DFT results

ZrOSe in P4/nmm by r2SCAN+rVV10 → ρ 6.92 g/cm3, decomposition energy (negative if stable) 20 meV/atom, cohesive energy 6.51 eV per atom
Cd2NbS2 in R3m by r2SCAN+rVV10 → ρ 6.31 g/cm3, decomposition energy (negative if stable) 49 meV/atom, cohesive energy 3.91 eV per atom, total density of states (TDOS) at E$_{F}$ 0.35 per eV per atom
Li5InS2 in P4/nmm by r2SCAN+rVV10 → ρ 2.66 g/cm3, cohesive energy 3.27 eV per atom, total density of states (TDOS) at E$_{F}$ 0.107 per eV per atom
monoclinic V$_{3}$H in C2/m by DFT (r2SCAN) → ρ 6.01 g/cm3, decomposition energy (negative if stable) 40 meV/atom, cohesive energy 4.19 eV per atom, total density of states (TDOS) at E$_{F}$ 1.01 per eV per atom